- anatase (TiO2): B3LYP calculated band gap 3.91 eV; vs measured: band gap 3.2 eV (anatase, bulk)